Crystal & Symmetry & Case & Method & Remark & Surface energy σ [J/m²] \\
\hline
CaMgAgGa & F-43m & (110) surface, 7.3 Å film & HSEsol & doubtful: it includes the strain energy of another functional's geometry & 0.80 \\
TiNiCuAl(110) surface & F-43m, no. 216 & 6.2 Å film & r2SCAN+rVV10 & doubtful: it includes the strain energy of another functional's geometry & 2.26 \\
NaAg2AsO4 & I-42m & (100) surface, 7.4 Å film & MACE-MPA-0 (machine-learned potential) & - & 0.67 \\
Cr2Rh3Zn(110) surface & P4/mmm, no. 123 & 4.2 Å film & r2SCAN & doubtful & 1.92 \\
SrAu3Si2 & C2/m & (100) surface, 7.3 Å film & PET-OMat-S (machine-learned potential) & - & 0.62 \\
Ru2PtNi & R3m & (11-20) surface, 6.7 Å film & PBEsol & - & 2.79 \\
RuIr2NiAl4(110) surface & P4mm, no. 99 & 6.3 Å film & MACE-MPA-0 (machine-learned potential) & - & 2.01 \\
Sc6AlN7 & C2/m & (001) surface, 13.8 Å film & r2SCAN+D3(BJ) & - & 2.38 \\
Ca4PbTe5 & I4/mmm & (100) surface, 6.7 Å film & LDA & doubtful: it includes the strain energy of another functional's geometry & 0.84 \\
BaAuBiSe3(001) surface & P21/m, no. 11 & 9.1 Å film & vdW-DF-cx & doubtful: it includes the strain energy of another functional's geometry & 0.47 \\
Mg3Ir2RhGa3(10-10) surface & P-62m, no. 189 & 18.8 Å film & PBEsol & - & 1.69 \\
IrCuZnGa(100) surface & I-4m2, no. 119 & 9.5 Å film & PBEsol & - & 1.71 \\
Ni2CuIn & I4/mmm & (100) surface, 7.7 Å film & SevenNet-0 (machine-learned potential) & - & 1.29 \\
CaAg2Ga(10-10) surface & R-3m, no. 166 & 6.5 Å film & r2SCAN & - & 0.84 \\
ScPt4Al3(11-20) surface & R-3m, no. 166 & 6.4 Å film & HSE12s & doubtful: it includes the strain energy of another functional's geometry & 1.60 \\
CaAl2O4 & P21/m & (010) surface, 9.4 Å film & PBEsol & - & 1.04 \\
InSb2Se(010) surface & P-1, no. 2 & 14.0 Å film & HSE06 & doubtful: it includes the strain energy of another functional's geometry & -0.09 \\
HfTiN2(100) surface & C2/m, no. 12 & 13.9 Å film & optB86b-vdW & doubtful: it includes the strain energy of another functional's geometry & 3.03 \\
La2NTe(100) surface & P4/nmm, no. 129 & 9.4 Å film & optB86b-vdW & doubtful: it includes the strain energy of another functional's geometry & 0.84 \\
Sc3NiZn2(110) surface & P4/mmm, no. 123 & 9.1 Å film & HISS & doubtful: it includes the strain energy of another functional's geometry & 1.45 \\
Ga4AlAs4Sb(11-20) surface & R3m, no. 160 & 6.1 Å film & optPBE-vdW & doubtful: it includes the strain energy of another functional's geometry & 0.67 \\
HgZn2S3(110) surface & Cmc21, no. 36 & 7.6 Å film & PET-OMAD-S (machine-learned potential) & - & 0.33 \\
YbCu2Si2 & I4/mmm & (100) surface, 5.9 Å film & LDA & doubtful: it includes the strain energy of another functional's geometry & 1.64 \\
Ta6V7(10-11) surface & R-3m, no. 166 & 12.8 Å film & PET-OMat-S (machine-learned potential) & - & 2.55 \\